Formula	Space group	Theory	Result
orthorhombic FeErO₃	-	r2SCAN+U	electron effective mass along [100] 2.2 m₀; effective electron mass in the c direction 5.2 m₀; electron effective mass along b 7.0 m₀
Cs₅IF₄	C2/m	r2SCAN+rVV10	effective electron mass at 3° to the a* axis 0.41 m₀; electron effective mass along b 0.50 m₀; effective electron mass at 3° to the c direction 0.52 m₀
potassium zinc gold selenide (KZnAuSe₂)	Cmme	r2SCAN+rVV10	electron effective mass along b 0.25 m₀; electron effective mass along [100] 0.42 m₀; effective electron mass in the c direction 0.69 m₀
K2Rh2NpSe6	C2/m	r2SCAN+rVV10	electron effective mass along b 1.5 m₀; effective electron mass at 14° to the c direction 2.4 m₀; effective electron mass at 14° to the a* axis 3.6 m₀
C₈H₁₄	P2₁/c	r2SCAN+rVV10	electron effective mass in a direction tilted 15 degrees from the a axis 1.6 m₀; electron effective mass along b 1.9 m₀; electron effective mass in a direction tilted 15 degrees from the perpendicular to the ab plane 13 m₀
terbium cobalt iodide (Tb₇CoI₁₂)	R3̄	r2SCAN+rVV10	conduction-band effective mass parallel to the ab plane 4.2 m₀; effective electron mass in the c direction 1.4 m₀
Sb₃O₄Cl	P2/c	r²SCAN	effective electron mass at 17° to the c direction 0.81 m₀; effective electron mass at 17° to the a* axis 1.1 m₀; electron effective mass along b 1.2 m₀
MnPaSeS2	P21/m	r²SCAN	electron effective mass along b 6.2 m₀; effective electron mass in the c direction 21 m₀
C₁₂H₁₄Cl₄N₂Pt	P1̄	r2SCAN+rVV10	electron effective mass in a direction tilted 11 degrees from the a axis 2.1 m₀; effective electron mass along a direction 19° from [010] 4.5 m₀; electron effective mass in a direction tilted 18 degrees from the perpendicular to the ab plane 10 m₀
KAlP4O12	C2/m	r²SCAN	effective electron mass at 26° to the c direction 0.61 m₀; electron effective mass perpendicular to that direction 0.54 m₀
CdNaSbS₃	C2/c	r²SCAN	effective electron mass at 15° to the c direction 0.43 m₀; effective electron mass at 15° to the a* axis 0.53 m₀; electron effective mass along b 0.57 m₀
Ag₄TeSe₂	P1	r²SCAN	electron mass 8° off the [11̄1] direction 0.18 m₀; electron mass 16° off the [11̄1̄] direction 0.21 m₀; electron mass 13° off the [110] direction 0.50 m₀
Mn3VO6	Cmc21	r2SCAN+U	effective electron mass in the c direction 0.93 m₀; electron effective mass along [100] 15 m₀
VBaAs₂O₈	P2₁/c	r2SCAN+U	electron mass 6° off the [101] direction 20 m₀; electron effective mass along b 32 m₀
thallium actinium iodide (TlAcI)	R3̄m	r2SCAN+rVV10	conduction-band effective mass parallel to the ab plane 0.49 m₀; effective electron mass in the c direction 0.69 m₀
C₉H₁₂CuN₄O₆	P1̄	r2SCAN+rVV10	electron mass 2° off the [011] direction 44 m₀